Compound & Symmetry & System & Theory & Remark & Isotropic ⁵⁷Fe hyperfine coupling a [MHz] & Axial ⁵⁷Fe hyperfine coupling b (A∥ = a + 2b) [MHz] \\
\hline
GaN & - & complex of Fe substituting for Ga and In substituting for Ga, charge 0, spin 5/2, about Cs symmetry, nucleus: Fe with 4 N at 1.95 to 1.98 Å, part of the defect and with the most spin & PBEsol on HSE06 geometries & transition-metal guests' couplings missed their lab check; the orbital term is left out, and may be large & -11.3 & -0.12 \\
beta-Ga2O3 & C2/m & Fe on Ga's site next to Ge on Ga's site, charge +1, spin 5/2, on the Ga site with 4 O at a mean 1.84 Å and the Ga site with 6 O at a mean 2.00 Å, about C1 symmetry, nucleus: Fe with 6 O at 1.93 to 2.22 Å, part of the defect and with the most spin & PBEsol on HSE06 geometries & transition-metal guests' couplings missed their lab check; the orbital term is left out, and may be large & -16.2 & 0.17 \\
3C-SiC & - & Fe substituting for Si, 3C polytype, charge +1, spin 1/2, about D2d symmetry, nucleus: Fe with 4 C at 1.89 to 1.90 Å, part of the defect and with the most spin & DD-PBE0 on HSE06 geometries & transition-metal guests' couplings missed their lab check; the ground state is unsure; may be spin-contaminated; the orbital term is left out, and may be large & -8.32 & 20.4 \\